| Compound | Space group | System | Functional | Remark | Result | lab value |
|---|---|---|---|---|---|---|
| Ga₃N₂As | R32 | - | rVV10 | - | shear modulus (VRH average) 15.93 GPa; E_Hill 42.01 GPa; C11 164.1 GPa; C12 57.38 GPa; C13 11.77 GPa | - |
| Li₄MnVAs₃O₁₂ | P1 | - | SOGGA | - | volume 12.1 Å^3/atom | - |
| Mo₂CoPt₂CuAl₂ | P4̄m2 | - | PBEsol | - | volume 14.1 Å^3/atom | - |
| Ta3Ir3Cu4 | P3m1 | - | LDA | - | calculated bandgap energy 0.00 eV | - |
| Mn₂NiO₈ | P3̄ | 120° spiral magnetic order | HSE06 | - | highest spin moment of any atom 1.557 μB | - |
| SrNiO₂ | Cmcm | fixed SrZnO₂ cell | PBEsol | - | net spin moment 0.45 μ_B/atom | - |
| cubic potassium metatantalate | - | +2.25% shear deformation between [110] and [001] | r2SCAN | - | strain energy per atom 2.158 meV/atom; shear component of the stress tensor 2.415 GPa | - |
| CsNa₂TaSe₃O | Cm | - | PBEsol | - | volume 28.4 Å^3/atom | - |
| ordered Sr₀.₅Ca₀.₅S₂ | P4/nbm | - | PBEsol | - | E_f -1.45 eV per atom | - |
| 1T-HfS2 | P-3m1 | +2% uniaxial strain along [0001], other dimensions held | TASK | - | conduction-band effective mass 0.63 m0 | - |
| GeH₂Cl₂ | C2/m | - | r2SCAN+rVV10 | - | a-axis lattice constant 6.679 Å; b-axis lattice constant 3.860 Å; mass density 2.278 g/cm3; average nearest-neighbor distance 1.903 Å; conventional-cell β 104.8 ° | - |
| In₃AuAl₃Ge₂ | P6̄2m | (101̄0) in-plane biaxial strain of -2.4% | PBEsol | - | density of electronic states g(E) within roughly 0.2 eV on either side of the Fermi level 0.347 states/eV per atom; mean in-plane stress (negative in compression) -1.580 GPa | - |
| Co₅Ge | Cmmm | - | MACE-MPA-0 (machine-learned potential) | without LO-TO splitting | highest Γ-point phonon frequency 241 cm^-1 | - |
| stannic sulfide (SnS₂) | Fd3̄m | +1.2% shear deformation between [001] and [110] | TASK | - | calculated minimum direct band gap 2.157 eV | unstrained SnS2 (CdI2 type, P-3m1): smallest direct gap 2.88 eV (single crystal, forbidden direct transitions, optical absorption) |
| Ti₂CSb | P6₃/mmc | - | PET-OMat-S (machine-learned potential) | - | E_f -0.71 eV per atom | - |
| Co₂Pt₄Ni₃ | C2/m | - | PET-OMat-S (machine-learned potential) | - | volume 13.2 Å^3/atom | - |
| Cd₄GeSiO₈ | P2/m | (010) in-plane biaxial strain of +2.4% | HSE06 | - | calculated minimum direct band gap 2.054 eV | - |
| CdSnBr₆ | R3̄ | - | r2SCAN | - | volume 30.1 Å^3/atom | - |
| CsCuF6 | R-3 | - | r2SCAN | doubtful | conduction-band effective mass 3.82 m0 | - |
| Ca₂Ni₃CuSiGe | P3m1 | - | r2SCAN+rVV10 | - | volume 17.1 Å^3/atom | - |
| MgCrFe₂B₄ | Pmmm | - | PBEsol | - | density of electronic states g(E) within roughly 0.2 eV on either side of the Fermi level 0.404 states/eV per atom; DOS spin polarization near EF 6.70 %; highest spin moment of any atom 1.076 μB; shear modulus (VRH average) 133.7 GPa; E_Hill 325.9 GPa; Voigt-Reuss-Hill Poisson ratio ν_VRH 0.219 | - |
| FeIrSe₃ | Cmc2₁ | - | r2SCAN | - | density of electronic states g(E) within roughly 0.2 eV on either side of the Fermi level 0.356 states/eV per atom | - |
| NaCaInF₆ | P3 | - | DD-r2SCANH | - | calculated bandgap energy 9.63 eV | - |
| C4Cl6 | C2/m | - | HSE06+D3(BJ) | doubtful: it includes the strain energy of another functional's geometry | E_f 0.10 eV per atom | - |
| Nb₂Te₉ | C2/c | fixed V₂Te₉ cell | r2SCAN+D3(BJ) | - | calculated minimum direct band gap 0.380 eV | - |
| Al₄BN₄Sb | R3m | external pressure of 1 GPa | PBEsol | - | volume 12.0 Å^3/atom | - |
| Zr₂V₂C₃ | R3m | - | r2SCAN | - | mass density 6.189 g/cm3; average nearest-neighbor distance 2.135 Å; a-axis lattice constant 3.150 Å; unit cell dimension c 30.00 Å; avg. 1NN shell distance (Zr site) 2.308 Å | - |
| Sc₅HfCu₄ | P4/mmm | - | r2SCAN | - | a-axis lattice constant 3.212 Å; unit cell dimension c 17.63 Å; mass density 6.000 g/cm3; average nearest-neighbor distance 2.837 Å | - |
| C6H14N2Te10 | P-1 | -1.6% uniaxial strain along [100] | rVV10 | - | direction-averaged hole mass mh (harmonic mean) 0.778 m0; strain energy per atom 0.246 meV/atom; uniaxial stress σ (positive in tension) -0.220 GPa | - |
| Mn₄As₃ | C2/m | - | r2SCAN | not the ground state | density of electronic states g(E) within roughly 0.4 eV on either side of the Fermi level 0.559 states/eV per atom; DOS spin polarization near EF -19.49 %; highest spin moment of any atom 4.050 μB | - |
| double perovskite Ba₂CuOsO₆ | - | - | PBEsol | - | a-axis lattice constant 5.585 Å; unit cell dimension c 8.483 Å; mass density 7.837 g/cm3; average nearest-neighbor distance 2.102 Å; distance from oxygen to the closest atom in its first coordination shell 1.910 Å; maximum first-shell bond length around oxygen 2.046 Å | - |
| FeAg₂ | Pnma | - | PBEsol+DMFT | - | calculated bandgap energy 0.00 eV | - |